| Formula | Symmetry | Case | Method | Remark | Density of states N(E) averaged over approximately EF ± 0.4 eV [states/eV per atom] |
|---|---|---|---|---|---|
| Mo3ReS8 | Pmm2 | Cl substituting for S (site 4 of 4), 6.25% Cl | GFN1-xTB (tight binding) | doubtful: it relaxed to a cell whose proportions differ from the given one's by over 8% | 0.338 |
| Hf2TiN3 | C2/m | O substituting for N (site 2 of 2), 1 in 15 | LDA | - | 0.383 |